Calculated properties

We ran r²SCAN+rVV10 on C6H12N4OS [P-1] and found that its E_f is -0.11 eV atom⁻¹. We ran r2SCAN meta-GGA on BaNiN [Pnma] and found that its E_f is -0.59 eV atom⁻¹.